First-principles data

Ag2YLaCa2Te6 [C2/m, no. 12] was studied in DFT-PBEsol, where its hole effective mass (harmonic mean over directions) equals 0.348 mₑ, its G_VRH equals 19.19 GPa, its E_Hill equals 49.68 GPa, its frequency of the highest optical mode at Γ in the computed cell equals 168.5 1/cm, its mixing enthalpy with respect to Cmcm CaLaAgTe3 and Cmcm CaYAgTe3 equals -1.006 meV/atom and its Poisson's ratio (Voigt–Reuss–Hill average) equals 0.294.
A neutral Mg vacancy in MgY2SiO6 [R-3] (40-atom cell, from the pure elements) was studied in DFT-r2SCAN, where its defect formation energy equals 8.89 eV.
A neutral iridium vacancy (site 1 of 3) in CuIr3Hf4 [Pmm2, no. 25] (32-atom simulation cell) was studied in optB88-vdW, where its DOS within ~0.4 eV of E_F equals 0.663 states/eV per atom.
Pd7CaTa8 [Cm, no. 8] (intermediate pair) was studied in PET-OMat-S (machine-learned potential), where its defect–defect interaction energy (negative if attractive) equals -0.146 eV.
Within r2SCAN+SOC, a neutral Ba vacancy (3-fold site) in Ba5As2 [P-1] (28-atom cell) is found to have a DOS within ~0.4 eV of E_F of 0.819 states/eV per atom.
Within vdW-DF-cx, lead substituting for indium in BiInAg4 [F-43m, no. 216] (substituted fraction x = 1/4) is found to have a computed HOMO-LUMO gap of 0.000 eV.
Within DFT-PBEsol, Pd3PtFe4 [Cmmm, no. 65] is found to have a DOS within ~0.4 eV of E_F of 0.744 states/eV per atom, a spin polarization ratio near the Fermi energy of -49.37 % and a largest local spin magnetic moment μ_spin of 2.934 Bohr magnetons.
A neutral Cu vacancy (next to 2 Cu, 4 In and 6 Ni) in Ni5Cu3In4 [P2/m] (24-atom cell) was studied in r2SCAN+SOC, where its DOS within ~0.4 eV of E_F equals 0.512 states/eV per atom.
Within PET-MAD-S 1.6 (machine-learned potential), a neutral indium antisite on the antimony site (next to 1 Al and 3 In) in AlIn6As5Sb2 [P1, no. 1] (28-atom simulation cell, with respect to the elemental phases) is found to have a defect formation energy of 1.78 eV.
Within DFT-r2SCAN, a VZr2N2(110) slab [C2/m, no. 12] (8.2 Å thick film) is found to have a computed band gap E_g of 0.00 eV.
A neutral Ga vacancy in Al3GaSb3As [R3m] (32-atom cell) was studied in DFT-r2SCAN (remark: doubtful: the moment doesn't fit the electron count, so bands are partly filled on this k-mesh), where its net spin magnetic moment per cell equals 1.889 Bohr magnetons and its largest local spin magnetic moment μ_spin equals 0.183 Bohr magnetons.
Within DFT-HSE06, aluminum substituting for mercury in HgAs2 [P-3m1, no. 164] (16.7% Al doping) is found to have a computed HOMO-LUMO gap of 0.000 eV.
Li substituting for Ta in Ta2VO6 [P42/mnm] (1 in 8) was studied in CAM-B3LYP (remark: not the ground state), where its computed HOMO-LUMO gap equals 5.137 eV, its net spin magnetic moment per cell equals 8 Bohr magnetons and its largest local spin magnetic moment μ_spin equals 1.661 Bohr magnetons.
Within optB86b-vdW, a neutral indium antisite on the copper site (site 2 of 2) in ordered Cu3In0.5Ga0.5 [P-6m2, no. 187] (24-atom simulation cell, with respect to the elemental phases) (remark: doubtful: it includes the strain energy of another functional's geometry) is found to have a defect formation energy of 0.99 eV.
Within DFT-r2SCAN, Au7Cd2Ag [Cm] is found to have a V/N of 17.9 Å3/atom.
A freestanding sheet of MoCu2Cl6 [R-3, no. 148] (thickness 1 layer) was studied in DFT (LDA), where its DOS within ~0.2 eV of E_F equals 0.530 states/eV per atom, its spin polarization ratio near the Fermi energy equals 99.99 % and its largest local spin magnetic moment μ_spin equals 1.656 Bohr magnetons.